Calculated properties

Crystal & Case & Functional & Remark & Shift of the top interface's electron barrier from the stoichiometric interface's [eV] \\
\hline
orthorhombic (Pca2_1) HfO$_2$(001) ferroelectric capacitor with W(110) electrodes at zero bias & thickness 8 cation planes, bcc W matched in-plane to the film, ideal abrupt single-domain model, P measured from the cubic fluorite reference, per outermost cation at the top interface 1/2 O taken out and 1/2 N put in, P directed at the top interface & PBEsol on r2SCAN+rVV10 geometries & not checked against measurements & -0.88 \\